Computed values

- Ti6CSb (R-3): MS-B86bl near-Fermi-level density of states (DOS, window half-width ≈ 0.4 eV) 0.754 states/eV per atom
- 1T-titanium(IV) sulfide (P-3m1), substitutional W on the Ti site (WTi), substituted fraction x = 1/9: rVV10 near-Fermi-level density of states (DOS, window half-width ≈ 0.4 eV) 0.402 states/eV per atom
- La6In2CO (Fm-3m), substitutional Sc on the In site (ScIn), substituted fraction x = 1/8: PBEsol near-Fermi-level density of states (DOS, window half-width ≈ 0.4 eV) 0.741 states/eV per atom
- ZrPtGa2 (Pnma): r2SCAN near-Fermi-level density of states (DOS, window half-width ≈ 0.4 eV) 0.223 states/eV per atom
- NbRu3Ni2Al4 (Amm2), neutral Al vacancy defect (VAl) (next to 6 Al, 2 Ni and 6 Ru), 40 atoms per supercell: vdW-DF-cx near-Fermi-level density of states (DOS, window half-width ≈ 0.4 eV) 0.457 states/eV per atom
- Sc3ZnN2 (P6_3/mmc): r2SCAN near-Fermi-level density of states (DOS, window half-width ≈ 0.4 eV) 0.460 states/eV per atom
- Ta2CN (P-6m2): vdW-DF3-opt2 near-Fermi-level density of states (DOS, window half-width ≈ 0.4 eV) 0.502 states/eV per atom
- RuSb (Pnma), (010) surface, 7.6 Å film: HSE06 near-Fermi-level density of states (DOS, window half-width ≈ 0.4 eV) 0.653 states/eV per atom
- MgSc2CSb (P4/mmm), neutral native C interstitial (C_i), 30 atoms per supercell: HSE06 near-Fermi-level density of states (DOS, window half-width ≈ 0.4 eV) 0.260 states/eV per atom
- MnSbTe, neutral Mn vacancy defect (VMn) in a sheet, 36 atoms per supercell: PBEsol near-Fermi-level density of states (DOS, window half-width ≈ 0.4 eV) 0.626 states/eV per atom, spin polarisation of the electronic states near the Fermi level -3.29 %, total spin moment per cell 17.05 μB, largest atomic spin magnetic moment 2.190 μB
- MoCoNi2Si5 (I-4m2), neutral Mo on the Co site (MoCo), 45 atoms per supercell: PBEsol near-Fermi-level density of states (DOS, window half-width ≈ 0.4 eV) 0.412 states/eV per atom
- CuNiIrS4 (Imma), neutral Ni on the Ir site (NiIr), 28 atoms per supercell: PBEsol near-Fermi-level density of states (DOS, window half-width ≈ 0.4 eV) 0.518 states/eV per atom
- Ti2WAl (P4/mmm), substitutional Zn on the Al site (ZnAl), substituted fraction x = 1/8: HSE06 near-Fermi-level density of states (DOS, window half-width ≈ 0.4 eV) 0.453 states/eV per atom
- Ti2Rh3Cu (P-3m1), neutral Rh vacancy defect (VRh) (next to 3 Cu, 6 Rh and 5 Ti), 36 atoms per supercell: r2SCAN near-Fermi-level density of states (DOS, window half-width ≈ 0.4 eV) 0.428 states/eV per atom
- In3Al3N2As4 (P3m1), neutral Al vacancy defect (VAl) (site 1 of 3), 36 atoms per supercell: HSEsol near-Fermi-level density of states (DOS, window half-width ≈ 0.4 eV) 0.206 states/eV per atom
- Ti4W4C5 (R3m), substitutional O on the C site (OC) (site 2 of 3), substituted fraction x = 1/10: vdW-DF2 near-Fermi-level density of states (DOS, window half-width ≈ 0.4 eV) 0.581 states/eV per atom